DFT results

PET-OMat-S (machine-learned potential) gives CoPtSi2 (P21) a V/N of 12.8 Å^3/atom.
PBE predicts that CdSiO3 (C2/c) (at 2 GPa) has a crystallographic density Dx of 4.985 g cm⁻³, a nearest-neighbor distance averaged over all atoms of 1.745 Å and a shortest Cd–X distance (X any atom) of 2.141 Å. When CdSiO3 (phase not stated) at ambient pressure is measured, the density is 4.928 g/cm³.
LDA predicts that VMg4N4 (P-43m) (ferromagnetic) has an average DOS within approximately ±0.4 eV of the Fermi level of 0.340 states/eV per atom, a spin polarization near the Fermi level of 76.55 % and a highest spin magnetic moment among all atomic sites of 0.835 Bohr magnetons.
LDA predicts that InAlN2 (R-3m) (+2.25% axial strain along [0001] at fixed cross-section) has a total (electronic + ionic) dielectric constant of 30.9.
PBEsol gives ZnPbSeTe (R3m) a V/N of 25.4 Å^3/atom.
PET-OMAD-S (machine-learned potential) gives In3LaSi2 (P6/mmm) an E_f of 0.02 eV atom⁻¹.
PBE gives Nb3TaN4 (Pmm2) a bulk modulus of 319 GPa.
PBE+U gives PtCr2NiO6 (Cmmm) a length of lattice vector a of 7.332 Å, a lattice constant b of 9.963 Å and a lattice constant c of 3.031 Å.
WC predicts that InSe (Pnma) has an average DOS within approximately ±0.2 eV of the Fermi level of 0.263 states/eV per atom.
MACE-MPA-0 (machine-learned potential) predicts that Cu3Ni2Co (Pmmm) (ε_[010] = -1%, uniaxial) has a V/N of 11.4 Å^3/atom.
SevenNet-0 (machine-learned potential) gives Zn4InScO7 (P63/mmc) a bulk modulus of 138 GPa.
PBEsol+U gives CoCdF4 (Cmmm) (alternating spin-up and spin-down (001) planes) (remark: doubtful: it includes the strain energy of another functional's geometry) an energy relative to the ferromagnetically initialized state of -4.48 meV per Co atom.